First-principles data

| formula | space group | system | method | remark | result |
|---|---|---|---|---|---|
| WO(OH)Cl2(a) + H(a) → WOCl2(a) + H2O(a) on tetragonal WSi2(112) (Si-terminated) | - | - | harmonic transition-state theory on optB88-vdW//rev-vdW-DF2 | the same calculation in rev-vdW-DF2 missed its lab check on barriers; the saddle is only one stage's, and another may be higher; DFT didn't follow the whole path | log10 of the site-normalized backward rate constant in s⁻¹ at unit coverages, 300 °C 4.3 |
| Ir_6 on clean α-MoO3(010) | - | best structure from the search, no reaction with the substrate | HSE06+D3(BJ)//r2SCAN+rVV10 | the same calculation in r2SCAN+rVV10 missed its lab check; rests on an intact structure that is metastable against reacting with the surface; the program warned about an electronic state; the flat form isn't level | fragmentation energy into adsorbed clusters of 4 and 2 atoms 1.86 eV |
| gaseous As(OH) | - | name: hydroxoarsenic | ωB97M-V//ωB97X-D3(BJ) | - | E(cation//cation) − E(cation//neutral) -0.16 eV; energy of the relaxed anion relative to the anion at the neutral geometry -0.11 eV |
| TaCl3(OH)(g) dissociating to TaCl3(g) and OH(g) | - | - | CCSD(T)//ωB97X-D3(BJ) | not checked against measurements; a ground state's spin is unsure | bond dissociation energy (BDE) at 0 K 4.83 eV |
| gaseous CuCp(OH) | - | name: (cyclopentadienyl)(hydroxo)copper | B2GP-PLYP-D3(BJ)//ωB97X-D3(BJ) | not checked against measurements; the double hybrid and the other functionals disagree | EA_v 2.62 eV; EA_ad (rearranged anion structure) 3.13 eV |
| reaction NiCp(NO)(g) + AlH(CH3)2(g) → NiAl(s) + CpH(g) + HCN(g) + CO(g) + 5/2 H2(g) | - | - | ωB97M(2) with measured sublimation enthalpies and rev-vdW-DF2's formation energy of the solid | the same calculation in ωB97M-V missed its lab check | ΔHr at 298 K -0.65 eV |
| SiO2(0001) (α-quartz, 9.7 geminal silanols/nm²) | - | C atom (in C12H31N4W; bonded to N and 3 C; one of 2 alike) of reacted W(NtBu)2(NMe2)2 (turned into C12H31N4W (with H from the slab, on O)), coverage = 0.70/nm2 | HSE06 ΔSCF on r2SCAN+rVV10 geometries | not checked against measurements; other products may be lower | core-level C 1s binding-energy shift (relative to C bonded to N and 3 C in gaseous W(NtBu)2(NMe2)2) 0.29 eV |
| amorphous indium gallium zinc oxide with an atomic ratio of In:Ga:Zn = 2:2:1 | - | O atom (bonded to 2 In, 1 Ga and 1 Zn at 1.88 to 2.26 Å), quenched structure 2, no defects | LAK on r2SCAN geometries | such values missed their lab check; a learned potential made the glass | oxygen-17 quadrupolar coupling C_Q -2.18 MHz |
| amorphous In-Zn oxide (In:Zn = 1:1) | - | In atom (bonded to 5 O; 3.52 Å from the defect) at interstitial H (charge +1; as a hydroxyl; nearest metals Zn at 2.5 Å, In at 2.6 Å, In at 2.6 Å, Zn at 2.6 Å and Zn at 2.9 Å) | r2SCAN | not checked against measurements; a learned potential made the glass; includes a lasting rearrangement of the glass; without the cell's charged background, about 0.2 eV higher per unit of positive charge; with the core hole its sign may differ | initial-state chemical shift of the In 1s binding energy from its mean in the defect-free film -0.01 eV; initial-state chemical shift of the In 1s XPS binding energy from the same atom's defect-free value 0.04 eV |
| gaseous c-C2H4O | - | name: ethylene oxide | ωB97M-V//ωB97X-D3(BJ) | - | O(2p) character of the hole left by vertical ionisation 80 %; H(1s) character of the hole left by vertical ionisation 14 %; C(2p) character of the hole left by vertical ionisation 4 %; root-mean-square (RMS) radius of the orbital from which the electron is removed in vertical ionization 1.2 angstrom |
| w-AlN with Be at 18.8% of the metal sites and charge-balancing vacancies at 6.25% of the N sites | - | stress-free, Al39Be9N45 SQS supercell, one configuration, monodomain | LDA | not checked against measurements | elastic tensor component C11 336 GPa; elastic tensor component C12 130 GPa; elastic tensor component C13 107 GPa; elastic tensor component C33 312 GPa; elastic tensor component C44 99 GPa |
| gas-phase reaction GeH3(NEtMe) → GeH4 + MeN=CHMe | - | - | transition-state theory on PBE0-D3(BJ) | not checked against measurements | log10 k∞ (s⁻¹) at 200 °C -19.5; log10 k∞ (s⁻¹) at 300 °C -13.7; log10 k∞ (s⁻¹) at 400 °C -9.6 |
| reaction Mo((CH3)3CN)(N(CH3)2)2* → Mo(N(CH3)2)2* + (CH3)3CN* on Si-terminated hexagonal MoSi2(10-11) | - | - | rev-vdW-DF2 | this method puts whole depositions too far uphill | ΔE_rxn (species adsorbed separately) -0.85 eV |
| •Si≡C3 center with H added close to the interface of SiO2 with (11-20)-oriented 4H-SiC | - | interface 1, depth 0.8 Å on the 4H-SiC side | HSE06 | one site in one model; a lower structure may be missing; this method missed its lab check | binding energy (positive if bound) relative to interstitial H 6.8 Å into the 4H-SiC (Fermi level at the VBM of 4H-SiC) 0.62 eV; binding energy (positive if bound) relative to interstitial H 6.8 Å into the 4H-SiC (Fermi level at mid-gap of 4H-SiC) 3.76 eV; binding energy (positive if bound) relative to interstitial H 6.8 Å into the 4H-SiC (Fermi level at the CBM of 4H-SiC) 2.39 eV |
| gas-phase reaction Hf(OiPr)4 + H2O → Hf(OH)(OiPr)3 + iPrOH | - | - | transition-state theory on ωB97M(2)//PBE0-D3(BJ) | not checked against measurements; the saddle lies below the separated products; the reactants first form a complex; the barrier from the reactants' complex may be much higher | log10 of the pseudo-first-order rate constant in s⁻¹ at 100 Pa of co-reactant and 200 °C 1.4; log10 of the pseudo-first-order rate constant in s⁻¹ at 100 Pa of co-reactant and 300 °C 1.2; log10 of the pseudo-first-order rate constant in s⁻¹ at 100 Pa of co-reactant and 400 °C 1.1 |
| β-trisilicon tetranitride | - | Os(Si) center, total magnetization (μB): 1 for q = -1, 0 for q = -2, metastable minimum for q = -2 | r2SCAN | one charge is never the lowest (negative U); a lower electronic state was found; such values missed their lab check | relaxation energy in charge state -1, from the equilibrium geometry of charge state -2 0.80 eV; Huang–Rhys factor in charge state -1, starting from the geometry of charge state -2 23; effective phonon energy ħΩ in charge state -1, along the -1/-2 configuration coordinate 28 meV; relaxation energy in charge state -2, from the equilibrium geometry of charge state -1 0.74 eV; Huang–Rhys factor in charge state -2, starting from the geometry of charge state -1 21; effective phonon energy ħΩ in charge state -2, along the -1/-2 configuration coordinate 27 meV |
| the reaction Mo(CO)(NO)* → Mo(CO)* + NO* on Mo(110) | - | - | r2SCAN+rVV10//rev-vdW-DF2 | the same calculation in rev-vdW-DF2 missed its lab check; the saddle has no imaginary mode on a rigid slab; an earlier saddle may be higher | forward activation barrier from the adsorbed reactant 0.81 eV |
| gas-phase DI channel e⁻ + GaF(NH2) → 2e⁻ + Ga(NH2)⁺ + F | - | - | ωB97M-V//ωB97X-D3(BJ) | not checked against measurements | 0 K thermochemical threshold energy 11.93 eV |
| reaction Ta(NH3)Cl2* → Ta(NH3)Cl* + Cl* on ε-TaN(10-11) | - | - | non-spin-polarized r2SCAN+rVV10//rev-vdW-DF2 in VASP | the same calculation in rev-vdW-DF2 missed its lab check; these minima needn't be the lowest | activation barrier of the forward step, referenced to the local minimum just before the saddle point 0.066 eV; reverse barrier from the local minimum just after the transition state 0.587 eV |
| monoclinic gallium sesquioxide | - | Ga(i) center, charge +2, spin 1/2, about Cs symmetry, nucleus: O with 3 Ga at 1.85 to 1.98 Å, 2.94 Å from the atom with the most spin, mean of 2 alike | DD-PBE0 on HSE06 geometries | this charge is never the stable one | Fermi contact hyperfine coupling a_iso of ¹⁷O -88.7 MHz; axial component of the ¹⁷O hyperfine tensor, (A∥ − A_iso)/2 -13.3 MHz; eQV_zz/h at the ¹⁷O nucleus 5.89 MHz; local spin population from Voronoi analysis 0.087 electrons |
| interstitial hydrogen in amorphous indium gallium zinc oxide (In:Ga:Zn = 1:3:2) | - | model 7 (168 atoms/cell) | r2SCAN + transition-state theory | a learned potential made the glass; the activation energy is too high, to judge by measurements | lg(D / cm² s⁻¹) at 100 °C, Fermi level at EC, with trapping at charge -1 -16.0; lg(D / cm² s⁻¹) at 200 °C, Fermi level at EC, with trapping at charge -1 -13.0; lg(D / cm² s⁻¹) at 300 °C, Fermi level at EC, with trapping at charge -1 -11.0; lg(D / cm² s⁻¹) at 400 °C, Fermi level at EC, with trapping at charge -1 -9.7 |
| Ge in place of Al at the 180° domain wall on (11-20) in wurtzite AlN | - | the armchair inversion boundary, charge +1, one defect per 107 Å² of wall, wall moving held flat | LDA on r2SCAN+rVV10 geometries | not checked against measurements | ΔE‡ for motion of the undefected domain wall, same area of wall 1.946 eV |
| GeSi3 | P-4m2 | W(Ge) center, ordered structure, atoms exchanged with the bulk elements | HSE06 | a hybrid suits this metal reservoir poorly; not checked against measurements | ΔHf (EF = E_VBM + Eg/2) 3.73 eV; most stable charge state with the Fermi level at midgap 0.00 e; formation energy (charge 0, Fermi level at VBM) 3.73 eV; formation energy (charge -1, Fermi level at VBM) 4.64 eV |
| a-InGaZnO4 (6.9 OH/nm²) | - | C atom (in C4H10Al; bonded to 3 H and C; C-C 1.53 Å) of reacted AlEt3 (split into C4H10Al (on O) and C2H5 (on Ga)), coverage = 0.86/nm2 | r2SCAN ΔSCF on r2SCAN+rVV10 geometries | not checked against measurements; one small patch, and a learned potential made the glass; the surface is metastable, as it has a lower form; other products may be lower | C 1s binding energy shift relative to C bonded to 3 H and C in gas-phase AlEt3 -0.99 eV; initial-state part of the C 1s shift (relative to C bonded to 3 H and C in gaseous AlEt3) -0.05 eV; final-state (screening) part of the C 1s shift (relative to C bonded to 3 H and C in gaseous AlEt3) -0.94 eV |